Computed values

With HISS, we obtain for Zr on Hf's site next to interstitial H in monoclinic HfO2 (P21/c) (net spin 1 μB at charge 0 and 0 μB at charge -1, in a metastable form at charge 0) (remark: one charge is never the lowest (negative U); one vibration describes it poorly; the host also self-traps holes; such values missed their lab check) an emission bandwidth at 0 K for hole capture by a center of charge -1 of 0.62 eV.
With DD-r2SCAN, we obtain for a phosphorus–hydrogen defect pair (P_Si–H_i) in beta-Si3N4 (total magnetic moment 1 μB for q = -1 and 0 μB for q = -2) (remark: it has rearranged away from the named sites; one charge is never the lowest (negative U); such values missed their lab check) a PL band width W(0 K) for electron capture by the -1 state of 0.59 eV and an emission bandwidth at 0 K for hole capture by a center of charge -2 of 0.66 eV.
Calculations on a rhodium dopant on a silicon site (Rh_Si) in 4H-SiC (Si_h site, net magnetic moment 0 μB when the charge is +1 and 1 μB when it is 0) with DD-r2SCAN (remark: such values missed their lab check) yield a PL band width W(0 K) for electron capture by the +1 state of 0.38 eV and an emission bandwidth at 0 K for hole capture by a center of charge 0 of 0.37 eV.
With r2SCAN meta-GGA, we obtain for Sb on N's site in wurtzite GaN (P63mc) (net spin 1 μB at charge +1 and 0 μB at charge 0) (remark: such values missed their lab check) a PL band width W(0 K) for electron capture by the +1 state of 0.37 eV.
Calculations on yttrium in an interstitial position (Y_i) in diamond cubic Si (total magnetic moment 2 μB for q = +1 and 3 μB for q = 0) with HSE06 hybrid DFT (remark: the spin is unsure; such values missed their lab check) yield a PL band width W(0 K) for electron capture by the +1 state of 0.08 eV and an emission bandwidth at 0 K for hole capture by a center of charge 0 of 0.10 eV.